Computed values

compound & space group & system & theory & remark & energy of substitution [eV] \\
\hline
trigonal Al3 As6 B2 Ga1 & P3m1 & Si dopant on an As site (SiAs) (site 3 of 6), 1 in 24 & DFT (r2SCAN) & - & 2.23 \\
MgRhCo2C & Pmmm & Al substituting for Mg, 1 in 6 & hybrid DFT (HSE06) & doubtful: it includes the strain energy of another functional's geometry & -0.50 \\
orthorhombic Cd3 S3 Se1 Zn1 & Amm2 & Au dopant on a Cd site (AuCd) (next to 2 S and 2 Se), 1 in 12 & DFT (PBEsol) & - & 1.90 \\
tetragonal Ba2 Cu1 O4 Zn1 & P4/mmm & Al dopant on a Cu site (AlCu), 1 in 4 & DFT-LDA & doubtful: it includes the strain energy of another functional's geometry & -4.75 \\
orthorhombic Ag4 Ga1 Sn3 Sr2 & C222 & In dopant on a Sn site (InSn) (4-fold site), 1 in 9 & hybrid DFT (HSE06) & doubtful: it includes the strain energy of another functional's geometry & 0.06 \\
tetragonal B2 Pb1 Se4 & I422 & Sb dopant on a Se site (SbSe), 1 in 16 & r²SCAN+rVV10 & - & 2.40 \\
rhombohedral barium bismuthate & R3 & Sn dopant on a Bi site (SnBi) (site 2 of 2), 1 in 8 & hybrid DFT (HSE06) & - & -2.02 \\
NiAs-type niobium monosulfide & - & Te dopant on a S site (TeS), 1 in 18 & PET-MAD-S 1.6 (machine-learned potential) & - & 2.29 \\